Simulation summary

Pt1 S2 (P-3m1, No. 164), sheet, layer number N = 1 / LDA / cleavage energy Ecl: 0.35 J m⁻²
PbSeO3 (P21/m), sheet, 3 layers / r²SCAN+rVV10 / cleavage energy Ecl: 0.96 J m⁻²
WMo3O12 (Amm2), sheet, 2 layers / LDA / cleavage energy Ecl: 0.47 J m⁻²
ordered In0.5Ga0.5O (R3m, No. 160), sheet, layer number N = 1 / LDA / cleavage energy Ecl: 0.39 J m⁻²
alpha-SnO, sheet, layer number N = 1 / optB88-vdW / cleavage energy Ecl: 0.48 J m⁻²
Nb1 S8 W3 (Cm, No. 8), sheet, 2-layer slab / rev-vdW-DF2 / cleavage energy Ecl: 0.45 J m⁻²
Ge2SSe (Pmc21), sheet, 3 layers / optB86b-vdW (remark: doubtful: it includes the strain energy of another functional's geometry) / cleavage energy Ecl: 0.58 J m⁻²
Hf1 Se2 Te2 Ti1 (P2/m, No. 10), sheet, 2-layer slab / PBE+D3(BJ) / cleavage energy Ecl: 0.55 J m⁻²
Cl1 P1 Pb1 Ta1 (P3m1, No. 156), sheet, layer number N = 1 / PBE+D3(BJ) / cleavage energy Ecl: 0.36 J m⁻²
Mo1 S4 Ta1 (Pmmn, No. 59), sheet, 2-layer slab / PBE+D3(BJ) / cleavage energy Ecl: 0.58 J m⁻²
2H-GaS, sheet, 2-layer slab / PBE+D3(BJ) / cleavage energy Ecl: 0.30 J m⁻²
Au2 S4 W1 (P-42m, No. 111), sheet, layer number N = 1 / MACE-MPA-0+D3(BJ) (machine-learned potential) / cleavage energy Ecl: 0.47 J m⁻²